Simulation summary

compound & system & functional & activation energy of the reverse reaction from the separately adsorbed products [eV] & transition-state level on the energy profile, with the gas-phase reactant as zero [eV] & transition-state energy relative to that on the clean surface, both referenced to the gas phase [eV] \\
\hline
H$_2$(a) → 2 H(a) over Mo(110) predosed with H to 10.7 atoms/nm² & cell cross-section 1.12 nm^2 & RPBE//rev-vdW-DF2 & 1.05 & 0.04 & 0.18 \\